Calculated properties

Q: What does r2SCAN+U give for the (101) surface of PbCrO(BO3) (space group Pnma) (ending in B over Pb, from the bulk band edges)?
A: The CBM depth below vacuum is 2.66 eV.

Task: estimate the DFT-HSE06 result for a (33-1) slab of Cd$_3$O$_2$S (space group Cc, No. 9) (outermost layer Cd, subsurface CdO$_2$S, from the bulk band edges).
Answer: CBM depth below vacuum 5.27 eV

Task: estimate the DFT-HSE06 result for a (0001) slab of CoSn(BO$_3$)$_2$ (space group R-3, No. 148) (outermost layer a half layer of Co, subsurface BO$_3$, from the bulk band edges).
Answer: CBM depth below vacuum 1.83 eV

Task: estimate the DFT-r2SCAN result for a (001) slab of tetragonal spinel LiZnNbO$_4$ (space group P4$_3$22, No. 95) (outermost layer a half layer of Zn, subsurface O, from the bulk band edges).
Answer: CBM depth below vacuum 3.79 eV

Task: estimate the DFT-r2SCAN result for a (11-20) slab of UOF$_4$ (space group R3m, No. 160) (outermost layer F, subsurface UOF$_2$, from the bulk band edges).
Answer: CBM depth below vacuum 7.52 eV

Q: What does DFT-HSE06 give for a (10-1) slab of CuCo(PO$_4$)$_2$ (space group P2$_1$/m, No. 11) (outermost layer 3 O, subsurface Co, from the bulk band edges)?
A: The CBM depth below vacuum is 7.92 eV.

Task: estimate the DFT-r2SCAN result for a (110) slab of wurtzite-stannite Cu$_2$HgGeS$_4$ (space group Pmn2$_1$, No. 31) (outermost layer HgS, subsurface CuS, from the bulk band edges).
Answer: CBM depth below vacuum 4.56 eV

Q: What does DFT-r2SCAN give for the (100) surface of CuP2 (space group P21/c) (ending in Cu over P, from the bulk band edges)?
A: The CBM depth below vacuum is 3.23 eV.

Q: What does r2SCAN+rVV10 give for a (011) slab of SrAg$_2$SiSe$_4$ (space group I222, No. 23) (outermost layer a half layer of Sr, subsurface Se, from the bulk band edges)?
A: The CBM depth below vacuum is 2.67 eV.

Q: What does DFT-HSE06 give for the YCuZnAs2 (10-12) surface (space group P3m1) (outermost layer As, subsurface YCu, from the bulk band edges)?
A: The CBM depth below vacuum is 3.62 eV.

Task: estimate the r2SCAN+rVV10 result for the (010) surface of C2H4O6P2Sn2 (space group P21/c) (ending in O over O and Sn, from the bulk band edges).
Answer: CBM depth below vacuum 1.54 eV

Task: estimate the DFT-HSE06 result for the (10-11) surface of Sr4NiO6 (space group R-3c) (ending in half a plane of Ni over O, from the bulk band edges).
Answer: CBM depth below vacuum 2.84 eV

Task: estimate the DFT-HSE06 result for a (10-11) slab of Nb$_2$Ru$_3$Ge$_2$ (space group R3m, No. 160) (outermost layer a half layer of Ge, subsurface Nb, from the bulk band edges).
Answer: CBM depth below vacuum 3.36 eV

Task: estimate the DFT-r2SCAN result for a (110) slab of MgNi$_2$O$_4$ (space group I4$_1$/a, No. 88) (outermost layer Mg, subsurface O, from the bulk band edges).
Answer: CBM depth below vacuum 4.05 eV

Task: estimate the r2SCAN+rVV10 result for a (10-11) slab of NaGdSe$_2$ (space group R-3m, No. 166) (outermost layer a half layer of Na, subsurface Se, from the bulk band edges).
Answer: CBM depth below vacuum 2.98 eV

Q: What does DFT-HSE06 give for a (100) slab of LiInNb$_3$Cl$_9$ (space group P-1, No. 2) (outermost layer Li, subsurface In, from the bulk band edges)?
A: The CBM depth below vacuum is 3.74 eV.

Q: What does DFT-r2SCAN give for a (001) slab of triclinic Ca$_5$(AsO$_4$)$_3$F apatite (outermost layer CaF, subsurface As, from the bulk band edges)?
A: The CBM depth below vacuum is 1.51 eV.

Q: What does DFT-r2SCAN give for the (0001) surface of Mg4Nb2O9 (space group P-3c1) (ending in Mg over 3 O, from the bulk band edges)?
A: The CBM depth below vacuum is 1.60 eV.

Task: estimate the DFT-HSE06 result for a (010) slab of IrP$_2$ (space group P2$_1$/c, No. 14) (outermost layer P, subsurface Ir, from the bulk band edges).
Answer: CBM depth below vacuum 4.93 eV

Q: What does r2SCAN+U give for rhombohedral perovskite lanthanum orthochromite(10-11) surface (terminated by half a layer of LaO, with O beneath, from the bulk band edges)?
A: The CBM depth below vacuum is 1.23 eV.

Task: estimate the r2SCAN+rVV10 result for a (110) slab of Ca$_4$BiSbO (space group I4mm, No. 107) (outermost layer a half layer of Ca, subsurface Ca$_2$BiSbO, from the bulk band edges).
Answer: CBM depth below vacuum 1.46 eV

Task: estimate the r2SCAN+rVV10 result for a (10-10) slab of ordered CdSe$_{0.5}$S$_{0.5}$ (space group P3m1, No. 156) (outermost layer CdS, subsurface CdSe, from the bulk band edges).
Answer: CBM depth below vacuum 4.82 eV

Q: What does DFT-HSE06 give for a (001) slab of NaFe(SO$_4$)F·2H$_2$O (space group P2$_1$/m, No. 11) (outermost layer O, subsurface O and 2 H, from the bulk band edges)?
A: The CBM depth below vacuum is 1.61 eV.

Task: estimate the DFT-HSE06 result for a (110) slab of clinopyroxene ZnSiO$_3$ (outermost layer O (out of SiO$_2$), subsurface SiO (out of SiO$_2$) and O, from the bulk band edges).
Answer: CBM depth below vacuum 4.38 eV

Q: What does DFT-HSE06 give for a (111) slab of orthorhombic TlI (outermost layer I, subsurface Tl, from the bulk band edges)?
A: The CBM depth below vacuum is 3.26 eV.
Experiment gives TlI (Cmcm) an electron affinity of 3 eV (p-type).

Q: What does DFT-HSE06 give for a (001) slab of Sr$_3$BiP (space group Pnma, No. 62) (outermost layer 2 Sr, subsurface Sr, from the bulk band edges)?
A: The CBM depth below vacuum is 1.97 eV.

Q: What does DFT-HSE06 give for a (112) slab of Ba$_2$AgTeO$_6$ (space group I4/m, No. 87) (outermost layer O, subsurface O and O, from the bulk band edges)?
A: The CBM depth below vacuum is 5.49 eV.

Task: estimate the r2SCAN+rVV10 result for a (100) slab of Nd$_3$Au$_3$Bi$_4$ (space group I-43d, No. 220) (outermost layer NdAu, subsurface 2 Bi, from the bulk band edges) (remark: 4f levels left out).
Answer: CBM depth below vacuum 3.71 eV

Task: estimate the DFT-r2SCAN result for a (001) slab of ordered Ga$_{0.75}$Al$_{0.25}$N (space group Pm, No. 6) (outermost layer GaN, subsurface GaN and AlN, from the bulk band edges).
Answer: CBM depth below vacuum 3.27 eV

Task: estimate the r2SCAN+rVV10 result for a (10-1) slab of C$_{14}$H$_{14}$Cl$_2$N$_4$Zn (space group P2$_1$, No. 4) (outermost layer H, subsurface H, from the bulk band edges).
Answer: CBM depth below vacuum 1.87 eV

Task: estimate the DFT-HSE06 result for a (10-1) slab of LaYS$_3$ (space group P2$_1$/m, No. 11) (outermost layer S (out of LaS), subsurface S, Y, La (out of LaS) and S, from the bulk band edges).
Answer: CBM depth below vacuum 4.96 eV

Q: What does DFT-HSE06 give for a (001) slab of tetragonal Sr$_2$MgWO$_6$ (outermost layer Sr$_2$O$_2$, subsurface MgWO$_4$, from the bulk band edges)?
A: The CBM depth below vacuum is 0.96 eV.